Calculated properties

diamond-cubic Ge, Ga–vacancy pair (Ga_Ge–V_Ge), at the measured lattice, charge 0, spin 1/2, about Cs symmetry, nucleus: Ge with 3 Ge at 2.48 to 2.53 Å, 3.58 Å from the atom with the most spin, mean of 2 alike by r²SCAN on HSE06 geometries (remark: sensitive to the k-mesh; rough, as it's sensitive to the k-mesh; the isotropic part lacks core polarization) → isotropic component of the germanium-73 hyperfine tensor -40.3 MHz, ⁷³Ge dipolar hyperfine constant T (A∥ = a_iso + 2T) -1.75 MHz
rutile GeO₂, Al–N defect pair (Al_Ge–N_O), charge +1, spin 1/2, about C1 symmetry, nucleus: Ge with 6 O at 1.82 to 2.03 Å, 2.78 Å from the atom with the most spin by DD-PBE0 on HSE06 geometries (remark: this charge is never the stable one; the isotropic part lacks core polarization) → isotropic component of the germanium-73 hyperfine tensor -7.31 MHz, ⁷³Ge dipolar hyperfine constant T (A∥ = a_iso + 2T) -0.87 MHz